Calculated properties

formula & symmetry & theory & B$_0$ [GPa] \\
\hline
Hf2MgSi2 & Immm & PET-OMat-S (machine-learned potential) & 124 \\